DFT results

At the PBE0-D3(BJ)//ωB97X-D3(BJ) level, the product complex of the gas-phase ligand exchange Zr(N(CH3)2)4 + AlCl3 → Zr(N(CH3)2)3Cl + Al(N(CH3)2)Cl2 (multiplicity = 1) (remark: not checked against measurements) shows a relative enthalpy at 298 K (vs. separated reactants) of -269.7 kJ/mol.
At the GGA-PBEsol level, the band of the Ge-H stretch of GeH bonded to Ge and two Si (one mode per cell) at the reacting site before the step Br* + H* → HBr(g) (at two bonded surface atoms (Ge-Br and Ge-H)) on otherwise H-covered Si(110) (1.3 nm² cell) shows a ν̃_harm of 2016 1/cm.
According to GGA-PBEsol, migration of the C_O–V_O pair in wurtzite BeO (No. 186) (path: the lowest for long-range travel within one plane, charge -2) (remark: not checked against measurements) has a diffusion energy barrier of 4.93 eV.
At the optB86b-vdW on r2SCAN geometries level, interstitial Mn in Mo3Si (Pm-3n) (remark: not checked against measurements) shows a dissolution energy of Mn, referenced to bulk Mn of 4.77 eV.
At the r²SCAN level, diffusion of the pair of substitutional Mg and a vacancy on Al sites along the coincidence interface of Al3Sc(111) with O-terminated α-quartz SiO2(0001) (domain-matched at 3:4 surface unit cells, 30° twist, SiO2 carrying strains of 1.7% and 1.7%) (remark: this method missed its lab check; an idealized interface; a lower structure may exist) shows a ΔE_m ([10-1]) of 2.79 eV, a ΔE_m ([-12-1]) of 2.79 eV, a lowest-direction migration energy relative to bulk of 1.70 eV and a migration barrier in the easiest direction minus the bulk's, plus the segregation energy of -1.41 eV.
According to HSE, Li on Ga's site next to S on O's site in beta-Ga2O3 (C2/m) (charge -1, spin 1/2, on the Ga site with 4 O at a mean 1.84 Å and the O site with 3 Ga at a mean 1.91 Å, about Cs symmetry) (remark: this charge is never the stable one) has a combined contribution of all gallium atoms to the net spin magnetisation of 0.00 electrons, a combined contribution of all lithium atoms to the net spin magnetisation of 0.01 electrons, a combined contribution of all oxygen atoms to the net spin magnetisation of 0.25 electrons and a combined contribution of all sulfur atoms to the net spin magnetisation of 0.75 electrons.
At the GGA-PBEsol level, the band of the symmetric N-H stretch of NH2 bonded to Si (one mode per cell) at the reacting site after the step N-H* + HfCl4 → N-HfCl3* + HCl on β-Si3N4(0001) with surface densities of 6.0 nm⁻² for NH2 and 6.0 nm⁻² for NH (1.5 nm² supercell) (remark: not checked against measurements; the product may have lower forms; rough, from few k-points) shows an integrated IR absorption intensity per cell, summed over both in-plane polarisations of 5.4 km/mol.
At the r²SCAN level, a freestanding 1.32-nm-diameter nanowire oriented along the [001] direction of ZrSi2 (No. 63) (30 atoms per unit cell, composition Zr10Si20) (remark: not checked against measurements) shows an energy per atom relative to the bulk crystal at 0 K of 0.561 eV per atom and an excess energy normalized by the nominal surface area at 0 K of 1.77 J/m^2.